Calculated properties

Pb3Sn2SeTe4 in No. 44, (1 0 0) surface plane, 4.5 Å thick film by HSE => calculated band gap 1.4 eV